Calculated properties

| Compound | Symmetry | Case | Theory | Result |
|---|---|---|---|---|
| rhombohedral indium gold bismuth antimonide InAu2BiSb2 | R3m | (11-20)-oriented surface, 9.3 Å film | PBE | work function Φ 4.28 eV |
| hcp Li | P63/mmc | (0001) surface, 10.0 Å film | r2SCAN | specific surface energy 0.50 J/m² |